Simulation summary

| Crystal | Case | Method | Remark | Result |
|---|---|---|---|---|
| amorphous SiO2 with a methylated surface, used as a model of SiOCH, having 2.8 Si-CH3 and 1.4 OH per square nanometer | reaction O-H* + MoO2Cl2 → O-MoO2Cl* + HCl at a full inhibitor layer of butylphosphonic acid (bound by BuPO3H2 + OH* → PC4H10O3* + H2O; 0.7 per nm²), 1.45 nm² supercell | rev-vdW-DF2//r²SCAN+rVV10 | not checked against measurements; an unconfirmed saddle; one patch of a glass that a learned potential made; the slab may have a lower form | transition-state energy (relative to the separated reactants) 0.69 eV; activation barrier (from the adsorbed state) 1.54 eV |
| a-Si3N4 with an areal density of 4.3 per nm² for NH2 and 4.3 per nm² for NH | reaction RuO4 → RuO4* (in which the surface's Si-N bond parts) at a full inhibitor layer of acetylacetone (enol) (bound by Hacac + NH2* → C5H7O2* + NH3; 3.4 per nm²), 1.16 nm² supercell | optB88-vdW//r²SCAN+rVV10 | not checked against measurements; from a constrained structure, not a true saddle; its edge-sharing tetrahedra may be unusually reactive; one patch of a glass that a learned potential made; the slab has a lower form | transition-state energy (relative to the separated reactants) 2.41 eV; activation barrier (from the adsorbed state) 2.97 eV; shift of the transition-state energy by the inhibitor (inhibited less uninhibited surface, each at its best site) 2.23 eV |
| clean Ru(0001) surface | reaction Ru(EtCp)(dmpd) → C14H19Ru* + H* (by C-H scission; Ru(EtCp)(dmpd) = (2,4-dimethylpentadienyl)(ethylcyclopentadienyl)ruthenium) at a full inhibitor layer of butylphosphonic acid (bound by BuPO3H2 → PC4H10O3* + ½ H2; 5.7 per nm²), 1.57 nm² supercell | rev-vdW-DF2//r²SCAN+rVV10 | not checked against measurements; a surface atom is drawn up, over an unknown barrier; from a constrained structure, not a true saddle; the reference layer relaxed to a lower form | transition-state energy (relative to the separated reactants) 7.35 eV; activation barrier (from the adsorbed state) 7.89 eV; shift of the transition-state energy by the inhibitor (inhibited less uninhibited surface, each at its best site) 8.52 eV |